Al3B3N3Sb2P in P31m, trigonal was studied in DFT (PBEsol), where its enthalpy of mixing ΔH_mix from the P3m1 end members AlBNP and AlBNSb equals -3.763 meV atom⁻¹.